tricarbonyl(1,3-cyclohexadiene)ruthenium adsorbed on β-Si3N4(0001) with 6.0 NH2 and 6.0 NH per nm², coverage 0.67 per nm², intact | RPBE-D3//r²SCAN+rVV10 (remark: not checked against measurements) | E_slab+ads − E_slab − E_ads,free: -0.63 eV
CH2NH adsorbed on Si-terminated C54-TiSi2(111) | RPBE//rev-vdW-DF2 (remark: the same calculation in rev-vdW-DF2 missed its lab check) | chemisorption or physisorption energy (negative if bound): -0.98 eV | ΔE_form with CH₄, NH₃ and H₂ gases as the energy reference: 1.48 eV
GaMe3 adsorbed on fluorinated monoclinic HfO2(-111), with 18.3 F per nm², intact molecule, surface coverage 0.76 nm^-2 | ωB97M-V//r²SCAN+rVV10 (remark: not checked against measurements; the surface is metastable, as it has a lower form) | E_slab+ads − E_slab − E_ads,free: -0.63 eV
SiCl3I adsorbed on Si-terminated HfSi(210) (axes b < c < a) | r²SCAN+rVV10//rev-vdW-DF2 (remark: the same calculation in rev-vdW-DF2 missed its lab check; an adsorbate has partly split) | chemisorption or physisorption energy (negative if bound): -2.08 eV | formation energy referenced to gas-phase HCl, SiH₄, HI and H₂: -5.22 eV
SO₂ on hydroxylated monoclinic ZrO₂(1̄11) with 4.5 bridging OH per nm², intact molecule, surface coverage 0.75 nm^-2 | r²SCAN+rVV10 (remark: not checked against measurements; a bond of the surface opens) | E_slab+ads − E_slab − E_ads,free: -1.87 eV
acetone adsorbed on bare Cu2O(111), intact molecule, surface coverage 0.81 nm^-2 | HSE06-D3//r²SCAN+rVV10 | E_slab+ads − E_slab − E_ads,free: -1.33 eV
CoCp(CO)2 adsorbed on Si0.5Ge0.5(100)-(2×1), with one Cl on each dimer atom, intact molecule, surface coverage 0.82 nm^-2 | ωB97M-V//r²SCAN+rVV10 (remark: not checked against measurements; one random arrangement of the alloy) | E_slab+ads − E_slab − E_ads,free: -0.47 eV
InMe3 adsorbed on Si(111), with one Cl on each top Si atom, intact molecule, surface coverage 0.87 nm^-2 | HSE06-D3//r²SCAN+rVV10 (remark: not checked against measurements; at best metastable, as a reacted form is lower in r2SCAN+rVV10) | E_slab+ads − E_slab − E_ads,free: -0.49 eV